Compound & System & Method & Remark & Axial ¹⁰⁷Ag hyperfine coupling b (A∥ = a + 2b) [MHz] \\
\hline
elemental silicon & silver at a substitutional site (Ag$_{\mathrm{Si}}$), charge -2, spin 1/2, about C1 symmetry, nucleus: Ag with 4 Si at 2.40 to 2.44 Å, part of the defect, 2.44 Å from the atom with the most spin & r2SCAN on HSE06 geometries & transition-metal guests' couplings missed their lab check; the orbital term is left out, and may be large & -15.9 \\